DFT results

MnZn2H5 (Imm2) by HSE06 => computed smallest direct band-gap energy Eg,dir 2.55 eV, computed band gap in the presence of spin-orbit coupling 2.55 eV